DFT results

- triclinic C<sub>14</sub>N<sub>2</sub>H<sub>6</sub>SeS [P1]: r2SCAN+D4 formation energy per atom 0.04 eV atom⁻¹